DFT results

1. interstitial O near the interface of monoclinic ZrO2(001) on amorphous SiO2, 3.6 Å into the monoclinic ZrO2 from interface 1, bonded to 1 O + 3 Zr at charge +2, bonded to 3 Zr at charge -2: TASK (remark: one site in one model; shallow levels aren't counted; includes a wider rearrangement of the stack; the defect moves or rebonds away from this site; its depth differs with its charge) favoured charge state with the Fermi level at the valence band edge of monoclinic ZrO2 2 e, lowest-energy charge state with EF at the CBM of monoclinic ZrO2 -2 e